DFT results

Crystal  Space group  Case  Method  Remark  Result  observed
InGa5Sb5As  No. 156  -  B3LYP  -  calculated band gap 0.45 eV  -
CsPbBiCl6  No. 149  -  PET-MAD-S 1.6 (machine-learned potential)  -  shear modulus (Hill average) 2.54 GPa; Young's modulus (Hill average) 7.12 GPa; elastic constant C11 20.83 GPa; elastic constant C12 16.76 GPa; elastic constant C13 9.68 GPa; elastic constant C33 10.06 GPa  -
ordered In0.25Al0.75As0.75P0.25  No. 156  -  BEEF-vdW  -  calculated smallest direct gap 0.894 eV  -
SnSe  I4/m  -  rVV10  -  energy of formation -0.34 eV per atom  SnSe (Pnma): formation enthalpy -88.7 kJ/mol (298.15 K)
Ti2CoAl3  No. 123  lattice fixed to that of Mn2CoAl3  MVS  -  density of states within about 0.2 eV of the Fermi level 0.739 states/eV per atom  -
Sr2MnPbTe4  No. 10  -  optPBE-vdW  -  net moment 0.62 μB per atom  -
Sr2CoO3  No. 71  -  HSE06  doubtful  calculated band gap 2.32 eV  -
ordered HgS0.75Se0.25  No. 156  -  TPSS  -  energy of formation -0.12 eV per atom  -
K4OBrI  I4mm  -  r2SCAN  -  lowest optical phonon at the zone centre (negative if imaginary) 46.77 cm⁻¹; mean electronic relative permittivity 2.665; long-wavelength refractive index (mean over directions) 1.633  -
PdPtH6  R-3  -  r2SCAN  without LO-TO splitting  top optical phonon 2062 cm⁻¹  -
ordered CoNiAs0.25P0.75  No. 107  10 GPa  PBEsol  -  lowest optical phonon at the zone centre (negative if imaginary) 74.35 cm⁻¹  -
Ga3Al2P2Bi3  R3m  -  OFR2  doubtful: it includes the strain energy of another functional's geometry  energy of formation -0.10 eV per atom  -
Ga5NP3As  Imm2  -  r2SCAN  -  lowest optical phonon at the zone centre (negative if imaginary) 71.04 cm⁻¹; mean lattice thermal conductivity at 300 K 17.27 W/(m K); mean lattice thermal conductivity at 300 K with a single isotope of each element 17.60 W/(m K)  -
ordered Cd0.5Zn0.5S0.75Te0.25  No. 160  -  Stillinger-Weber (force field)  -  volume 24.0 Å³ per atom  -
orthorhombic ZnSiN2  -  sheared by +5.4% between the [001] and [100] axes  vdW-DF-cx  -  calculated band gap 3.47 eV  -
BaPdZn2  No. 166  -  HISS+SOC  -  calculated band gap 0.00 eV  -
FePtSi2  P4/mmm  -  MACE-MPA-0 (machine-learned potential)  without LO-TO splitting  top optical phonon 254 cm⁻¹  -
ordered Ga0.25Al0.75As0.75Sb0.25  No. 38  -  PBEsol  -  volume 24.3 Å³ per atom  -
Hf4SiC2S  P-6m2  -  r2SCAN  -  resistivity from phonons at 300 K (in the basal plane) 44.39 μΩ cm; resistivity from phonons at 300 K (along c) 90.50 μΩ cm; electron-phonon coupling constant λ 0.811; electrons' mean free path at 300 K 3.988 nm  -
V3SnC2  No. 194  lattice fixed to that of V3AlC2  HSE06  -  calculated band gap 0.00 eV  -
MgLaGa2  No. 123  -  PBEsol  -  density of states within about 0.2 eV of the Fermi level 0.457 states/eV per atom; shear modulus (Hill average) 38.12 GPa; Young's modulus (Hill average) 93.63 GPa; elastic constant C11 98.76 GPa; elastic constant C12 19.71 GPa; elastic constant C13 44.77 GPa  -
Ba2CdBi2  Cmc21  -  HSE06  -  energy of formation -0.93 eV per atom  -
Au3Ag2  No. 12  4 GPa  HSE06  -  calculated band gap 0.00 eV  -
CaWO4  P2/c  -  r2SCAN  -  lowest optical phonon at the zone centre (negative if imaginary) 80.43 cm⁻¹; mean electronic relative permittivity 3.906; long-wavelength refractive index (mean over directions) 1.976  CaWO4 (scheelite, I41/a): electronic permittivity 3.75 (along c), refractive index 1.918 (at 589 nm)